First-principles data

## hexagonal B2Ir3Pr (space group P6/mmm)
isotropic Eliashberg theory in r2SCAN results
superconducting critical temperature Tc from the isotropic Eliashberg equations: 3.8 K

## hafnium tin carbide MAX phase
isotropic Eliashberg theory in r2SCAN results
superconducting critical temperature Tc from the isotropic Eliashberg equations: 0.4 K

## tetragonal Ga2MgY2 (space group P4/mbm)
isotropic Eliashberg theory in r2SCAN results
superconducting critical temperature Tc from the isotropic Eliashberg equations: 0.2 K

## tetragonal In4PS3 (space group I4/mmm)
isotropic Eliashberg theory in r2SCAN results
superconducting critical temperature Tc from the isotropic Eliashberg equations: 9.4 K

## rhombohedral As3Sn4 (space group R-3m)
isotropic Eliashberg theory in PBEsol results
superconducting critical temperature Tc from the isotropic Eliashberg equations: 0.4 K
lab value: superconducting temperature = 1.2 K (laitakarite type)

## V5B6 (space group Cmmm)
isotropic Eliashberg theory in r2SCAN results
superconducting critical temperature Tc from the isotropic Eliashberg equations: 0.0 K

## rhombohedral BaCa6Mg6 (space group R3m), spin-orbit: if heavy
isotropic Eliashberg theory in r2SCAN results
superconducting critical temperature Tc from the isotropic Eliashberg equations: 0.0 K

## monoclinic Ga4S2Se3 (space group C2/m)
isotropic Eliashberg theory in PBEsol results
superconducting critical temperature Tc from the isotropic Eliashberg equations: 1.0 K

## Ti2Mo2C3 (space group C2/m)
isotropic Eliashberg theory in r2SCAN results
superconducting critical temperature Tc from the isotropic Eliashberg equations: 0.2 K

## tetragonal CaCu6Ge2 (space group P4/mmm)
isotropic Eliashberg theory in r2SCAN results
superconducting critical temperature Tc from the isotropic Eliashberg equations: 0.0 K

## hexagonal Al3Pm (space group P63/mmc)
isotropic Eliashberg theory in r2SCAN results
superconducting critical temperature Tc from the isotropic Eliashberg equations: 0.0 K

## tetragonal Nb3S2 (space group I4/mmm)
isotropic Eliashberg theory in r2SCAN results
superconducting critical temperature Tc from the isotropic Eliashberg equations: 1.6 K